r2SCAN+rVV10 run on amorphous MgAl2O4, reaction Mg-O + HF → Mg-F + H-O of one molecule with one Mg-O bond, at one 2.01 Å bond picked for a low transition state, with the attacked Mg bonded to 5 O, and the leaving O to 2 Al and 1 Mg at angles of 98° and 151° to the bond, at the transition state (remark: a learned potential made the glass; the attacked bond doesn't fully break) finished: net charge on the attacked Mg by Bader partitioning = 1.69 e, Bader charge on the leaving O atom = -1.62 e, net atomic charge of the molecule's F from Bader analysis = -0.83 e, partial charge (Bader) on the transferred H = 0.71 e
r2SCAN+rVV10 run on amorphous CaMgSi2O6, reaction Mg-O + NH3 → Mg-NH2 + H-O of one molecule with one Mg-O bond, at one 2.19 Å bond picked as typical, with the attacked Mg bonded to 6 O, and the leaving O to 1 Si, 2 Mg and 1 Ca at angles of 93°, 113° and 138° to the bond, in the product (remark: a learned potential made the glass; other bonds change too) finished: net charge on the attacked Mg by Bader partitioning = 1.68 e, Bader charge on the leaving O atom = -1.52 e, net atomic charge of the molecule's N from Bader analysis = -1.61 e, partial charge (Bader) on the transferred H = 0.64 e